{"formula": "TiN", "sg": "Fm-3m", "case": "Cl trapped at a vacancy of N, Cl next to 6 Ti and 12 N", "xc": "r2SCAN", "shortest Cl-Ti distance [Å]": 2.37, "shortest Cl-N distance [Å]": 3.00, "distance of Cl from the nearest ideal N site (a vacated one) [Å]": 0.00}